Calculated properties

crystal; case; method; remark; result
bare tungsten(110); "WF6 adsorbed on a full inhibitor layer of acetic acid (bound by AcOH → C2H3O2* + ½ H2; 7.4 per nm²), less one molecule per cell,, in-plane cell area 1.48 nm², pressure of the gas 10 Pa"; transition-state theory on optB88-vdW//r²SCAN+rVV10; "not checked against measurements; the adsorbed precursor is ionized, so this holds only at about one per cell; with estimated vibrations"; log10(θ) at adsorption-desorption equilibrium for the intact molecule, 400 °C, reactions ignored -4.0
a-SiO2 slab with 4.1 surface OH per nm²; "Co(CO)3(NO) adsorbed on a full inhibitor layer of (dimethylamino)trimethylsilane (bound by SiMe3(NMe2) + H* → SiC3H9* + C2H7N; 2.8 per nm²), less one molecule per cell,, surface cell area 1.45 nm²"; HSE06-D3(BJ)//r²SCAN+rVV10; "not checked against measurements; its electronic state is in doubt; one patch of a glass that a learned potential made; the slab has a lower form"; adsorption energy for molecular (undissociated) adsorption, negative if favourable -0.55 eV
a-HfO2 slab with 6.7 surface OH per nm²; reaction O-H* + SiMe2(nOct)(NMe2) → O-SiMe2(nOct)* + HNMe2 (SiMe2(nOct)(NMe2) = (dimethylamino)dimethyl(octyl)silane), in-plane cell area 2.39 nm², pressure of the gas 10 Pa; transition-state theory on r²SCAN+rVV10; "not checked against measurements; one patch of a glass that a learned potential made"; "Arrhenius activation energy of the gaseous product's desorption step, 250 °C 0.57 eV; log10(ν_des / s⁻¹) of the gaseous product at 250 °C 16.2; common logarithm of k_des in s⁻¹ for the volatile product at 250 °C 10.8"
amorphous WO3 with 4.1 OH per nm² (a model of tungsten's native oxide), carrying the product of Mo(PhEt)2 → Mo(PhEt)* + PhEt; reaction Mo(PhEt)* + H2 → MoH(PhEt·H)*, 1.46 nm² cell; HSE06-D3(BJ)//r²SCAN+rVV10; "not checked against measurements; one patch of a glass that a learned potential made; the precursor's own reaction is doubtful"; final-state energy with products adsorbed, relative to reactants at infinite separation 0.20 eV
bare Ru(0001); "reaction [C6H5N]H* + Hf(NEtMe)4 → [C6H5N]Hf(NEtMe)3* + HNEtMe (Hf(NEtMe)4 = tetrakis(ethylmethylamido)hafnium) at a full inhibitor layer of aniline (bound by aniline → C6H6N* + ½ H2; 1.9 per nm²), 1.57 nm² cell, gas at 10 Pa"; transition-state theory on r²SCAN+rVV10; "not checked against measurements; with estimated vibrations"; log10(ν_des / s⁻¹) of the gaseous product at 250 °C 20.3
Si(100)-(2×1), with one NH2 and one H on each dimer, and every NH2 on the same side of the row versus amorphous SiO2 with 4.1 OH per nm²; initial uptake of HfCl4 with no inhibitor, precursor pressure of 10 Pa; transition-state theory on rev-vdW-DF2//r²SCAN+rVV10 (no better than guessing on published processes); "this method missed its lab check on sticking probabilities; first steps on ideal surfaces, not a film's selectivity; one patch of a glass that a learned potential made; the slab has a lower form; this approach missed its lab check on selectivity; uptake on nitrided Si is rough"; "log10 of the uptake rate on nitrided Si over that on SiO2 at 250 °C -1.8; log10 of the uptake rate on nitrided Si over that on SiO2 at 350 °C -1.4"
a-Al2O3 slab with 7.2 surface OH per nm²; "MoCl5 adsorbed on a full inhibitor layer of benzoic acid (bound by PhCOOH + OH* → C7H5O2* + H2O; 4.5 per nm²), less one molecule per cell,, in-plane cell area 1.11 nm², pressure of the gas 10 Pa"; transition-state theory on r²SCAN+rVV10; "not checked against measurements; one patch of a glass that a learned potential made; the slab has a lower form; with estimated vibrations"; log10(θ) at adsorption-desorption equilibrium for the intact molecule, 400 °C, reactions ignored -7.8
bare copper(111); "reaction C2H5S* → C2H5* + S* at a full inhibitor layer of diethyl disulfide (bound by Et2S2 → 2 C2H5S*; 2.7 per nm²), surface cell area 1.48 nm²"; transition-state theory on rev-vdW-DF2//r²SCAN+rVV10; "r2SCAN+rVV10 missed its lab check on layers' densities and losses; with estimated vibrations"; "Ea(forward, 250 °C) in the Arrhenius rate law 1.11 eV; log10 of the forward rate coefficient in s⁻¹ at 250 °C 2.4; log10(r_fwd / s⁻¹) per site at 250 °C, reverse reaction neglected 2.4"
bare molybdenum(110); "reaction InCp → C5H4In* + H* (by C-H scission; InCp = (cyclopentadienyl)indium) at a full inhibitor layer of (dimethylamino)trimethylsilane (bound by SiMe3(NMe2) → SiC5H14N* + ½ H2; 2.0 per nm²), surface cell area 1.54 nm²"; r²SCAN+rVV10; "not checked against measurements; a higher saddle may lie on the way; the inhibitors move aside, over an unknown barrier; the top may be a constrained point on the way into the layer"; "apparent activation energy relative to the separated reactants -0.05 eV; increase in TS energy caused by the inhibitor, relative to the uninhibited surface, each at its best site 2.33 eV"
clean TiN(100); "reaction [C6H6N]* + MoOCl4 → Cl* + [C6H6N]MoOCl3 at a full inhibitor layer of aniline (bound by aniline → C6H6N* + ½ H2; 4.5 per nm²), surface cell area 1.78 nm²"; optB88-vdW//r²SCAN+rVV10; "not checked against measurements; other bonds change too; the top may be a constrained point on the way into the layer"; apparent activation energy relative to the separated reactants -0.33 eV
bare Pt(111); "reaction C4H9S* → C4H8 + SH* at a full inhibitor layer of butanethiol (bound by BuSH → C4H9S* + ½ H2; 5.4 per nm²), 1.67 nm² cell"; rev-vdW-DF2//r²SCAN+rVV10; "r2SCAN+rVV10 missed its lab check on layers' densities and losses; a higher saddle may lie on the way; the reference surface relaxed to a lower form"; ΔE‡ 1.61 eV
bare rhodium(111); "reaction Ru(EtCp)2 → C14H17Ru* + H* (by C-H scission; Ru(EtCp)2 = bis(ethylcyclopentadienyl)ruthenium), surface cell area 0.99 nm²"; rev-vdW-DF2//r²SCAN+rVV10; "not checked against measurements; its electronic state is in doubt; r2SCAN+rVV10's magnetism here may be an artefact"; energy change from isolated reactants to adsorbed products, surface annealed -2.54 eV
wurtzite CoO(0001) with 5.7 bridging OH per nm² (a model of cobalt's native oxide), carrying the product of Mo(CO)6 → Mo(CO)5* + CO; reaction Mo(CO)5* + H2 → Mo(CO)5(H2) (which leaves the surface), surface cell area 1.40 nm²; rev-vdW-DF2//r²SCAN+rVV10; "not checked against measurements; this method nearly closes the oxide's gap"; "reaction barrier from the adsorbed state 0.74 eV; apparent activation energy relative to the separated reactants 0.66 eV; final-state energy with products adsorbed, relative to reactants at infinite separation 0.30 eV; reaction energy to the fully separated products, referenced to the separated reactants 0.63 eV; E_des of the gaseous product 0.33 eV"
amorphous Si3N4 with 4.3 NH2 and 4.3 NH per nm²; reaction N-H* + Ni(dmap)2 → N-Ni(dmap)* + Hdmap (Ni(dmap)2 = bis(1-dimethylamino-2-propoxo)nickel), 2.33 nm² cell; r²SCAN+rVV10; "its edge-sharing tetrahedra may be unusually reactive; one patch of a glass that a learned potential made; the slab has a lower form"; interatomic distance across the newly formed Ni–N bond in the relaxed product 1.77 Å
Si(100)-(2×1), with one OH and one H on each dimer, and every OH on the same side of the row; "HfCl4 adsorbed on a full inhibitor layer of (dimethylamino)trimethylsilane (bound by SiMe3(NMe2) + H* → SiC3H9* + C2H7N; 3.4 per nm²), less one molecule per cell,, 1.18 nm² cell"; r²SCAN+rVV10; not checked against measurements; adsorption energy for molecular (undissociated) adsorption, negative if favourable -0.99 eV
non-crystalline Ta2O5 (OH coverage 4.7 nm⁻²) carrying the O-Ru(dmpd)* fragment of O-H* + Ru(dmpd)2 → O-Ru(dmpd)* + Hdmpd; reaction Ru(dmpd)* + H2 → RuH* + Hdmpd, in-plane cell area 1.27 nm², pressure of the gas 10 Pa; transition-state theory on ωB97M-V//r²SCAN+rVV10; "not checked against measurements; one patch of a glass that a learned potential made; the precursor's own reaction is doubtful; the reference surface relaxed to a lower form; the saddle covers only part of the step; the slab has a lower form"; "Arrhenius Ea of the reaction from the adsorbed state at 250 °C 0.30 eV; log10 of the surface reaction rate constant relative to the adsorbed state, k in s⁻¹, T = 250 °C 9.7; log kb (base 10, backward reaction, s⁻¹) at 250 °C 11.9; log10(r_fwd / s⁻¹) per site at 250 °C, reverse reaction neglected 2.9"
hydroxylated hexagonal La2O3(0001), with 10.0 OH per nm²; "reaction [C6H6N]* + HfCl4 → Cl* + [C6H6N]HfCl3 at a full inhibitor layer of aniline (bound by aniline + OH* → C6H6N* + H2O; 3.3 per nm²), 1.20 nm² cell"; optB88-vdW//r²SCAN+rVV10; "not checked against measurements; in the adsorbed product the ligand only bridges to the surface; other bonds change too; the slab has a lower form; the surface has many forms, and lower ones may exist"; final-state energy with products adsorbed, relative to reactants at infinite separation -1.22 eV